At the r2SCAN+rVV10 level, 90.5In<sub>2</sub>O<sub>3</sub>-9.5ZnO glass (mol%) (remark: a learned potential made the glass) shows a harmonic phonon specific heat at 100 K of 0.168 J g⁻¹ K⁻¹, a harmonic phonon specific heat at 150 K of 0.241 J g⁻¹ K⁻¹, a harmonic phonon specific heat at 200 K of 0.296 J g⁻¹ K⁻¹, a harmonic phonon specific heat at 250 K of 0.336 J g⁻¹ K⁻¹, a harmonic phonon specific heat at 300 K of 0.363 J g⁻¹ K⁻¹ and a harmonic phonon specific heat at 400 K of 0.397 J g⁻¹ K⁻¹.

At the r²SCAN level, glassy Co<sub>65</sub>B<sub>30</sub>Fe<sub>5</sub> (remark: a learned potential made the glass) shows a harmonic phonon specific heat at 500 K of 0.523 J g⁻¹ K⁻¹ and a harmonic phonon specific heat at 600 K of 0.535 J g⁻¹ K⁻¹.

According to r2SCAN+rVV10, Ge<sub>20</sub>As<sub>19</sub>Te<sub>61</sub> glass (remark: a learned potential made the glass) has a harmonic phonon specific heat at 100 K of 0.183 J g⁻¹ K⁻¹, a harmonic phonon specific heat at 150 K of 0.207 J g⁻¹ K⁻¹, a harmonic phonon specific heat at 200 K of 0.218 J g⁻¹ K⁻¹, a harmonic phonon specific heat at 250 K of 0.223 J g⁻¹ K⁻¹, a harmonic phonon specific heat at 300 K of 0.226 J g⁻¹ K⁻¹ and a harmonic phonon specific heat at 400 K of 0.230 J g⁻¹ K⁻¹.

According to r2SCAN+rVV10, Ge<sub>20</sub>In<sub>8</sub>Se<sub>72</sub> glass (remark: a learned potential made the glass) has a harmonic phonon specific heat at 100 K of 0.213 J g⁻¹ K⁻¹, a harmonic phonon specific heat at 150 K of 0.255 J g⁻¹ K⁻¹, a harmonic phonon specific heat at 200 K of 0.275 J g⁻¹ K⁻¹, a harmonic phonon specific heat at 250 K of 0.286 J g⁻¹ K⁻¹, a harmonic phonon specific heat at 300 K of 0.293 J g⁻¹ K⁻¹ and a harmonic phonon specific heat at 400 K of 0.300 J g⁻¹ K⁻¹.